orthorhombic Rb6O2ClBr (Cmmm); r²SCAN; formation energy from the elements: -1.51 eV atom⁻¹